Sr(N3)F (space group P-6m2), (11-21) surface by r²SCAN → specific surface energy 0.4 J/m2
HfZr2Pd (space group Cmcm) by r²SCAN → density ρ 9.28 g/cm^3, signed distance to the hull of all other phases (positive above) 40 meV per atom, energy of cohesion 5.80 eV atom⁻¹, D(EF) 0.89 per eV per atom